Crystal, Space group, System, Functional, Remark, ΔE_sub [eV]
BaO8V3, P21/m, "Mn_{V} defect (site 1 of 3), 1/12 substitution", r²SCAN, -, 4.1
stannite-type Cu2SiTe4Zn, -, "Hg_{Zn} defect, 1/4 substitution", HSE06, doubtful: it includes the strain energy of another functional's geometry, 0.7
Si2CGe, Pmc21, "Pb substituting for Si (site 1 of 4), 1 in 16", PBEsol, "doubtful: the cell, or its vacuum, may be too small for this result", 1.9
GaNb2Zn3, R-3m, "Zr_{Nb} defect, 1/8 substitution", rVV10, -, -0.4
L12 Pd3Ti, Pm-3m, "Co_{Pd} defect, 1/24 substitution", LDA, doubtful: it includes the strain energy of another functional's geometry, 0.5
Mo6NbTaTi, Fmm2, "Hf_{Nb} defect, 1/4 substitution", N12, doubtful: it includes the strain energy of another functional's geometry, 0.4
Bi2O10Se3, C2/c, "Br_{Se} defect (4-fold site), 1/6 substitution", mBEEF, doubtful: it includes the strain energy of another functional's geometry, 5.6
C6Si3Ta2Ti, P3m1, "N_{C} defect (site 5 of 6), 1/18 substitution", PET-OMAD-S (machine-learned potential), -, -1.9
As5Ga5In2P2, P1, "Cd_{In} defect (next to 4 As), 1/4 substitution", PET-MAD-S 1.6+D3(BJ) (machine-learned potential), -, 0.7
Al4Co3Ni, P4/mmm, "Mn_{Co} defect (site 2 of 2), 1/12 substitution", PBEsol, -, 0.8
NiSi, Pmmn, "Mn substituting for Si, 1 in 16", PBEsol, -, 1.1
UOTe, P4/nmm, "Cl substituting for O, 1 in 8", r²SCAN, doubtful: it includes the strain energy of another functional's geometry, 3.3
stannite CCdTS, -, "vanadium-for-tin substitution, 1/4 substitution", PBEsol, -, -0.7
ordered In0.6Ga0.4P, C2, "Ge_{P} defect (site 1 of 3), 1/15 substitution", r²SCAN, -, 1.8
BaCa2In2Mg2, R-3m, "Ge_{In} defect, 1/8 substitution", vdW-DF-C09, doubtful: it includes the strain energy of another functional's geometry, -0.5
AgY5Zn2, Fmmm, "La_{Y} defect (15-fold site), 1/20 substitution", r²SCAN, -, 0.2